Calculated properties

ZrTi2Nb2N5 in I4mm was studied in PBEsol, where its mean atomic volume equals 10.4 A^3/atom.
A sheet of SnPt2O6 in C2/m (2 layers) was studied in HSE06+D3, where its calculated electronic band gap equals 3.39 eV.
The neutral V_Ge defect in Ta2Mn3Ge in R-3m, No. 166 (24-atom cell, from the pure elements) was studied in PET-OMat-S (machine-learned potential), where its formation energy E_f equals 3.03 eV.
The Fe_In defect (next to 2 In and 10 Sr) in Sr7In3O2 in P2/m, No. 10 (1 in 6) was studied in HISS, where its mean density of states in a window of roughly ±0.4 eV centred on EF equals 0.330 states/eV per atom, its spin polarization near EF equals 4.28 %, its net magnetic moment of the simulation cell (spin only) equals 3.549 μB and its maximum site-projected spin moment equals 3.109 μB.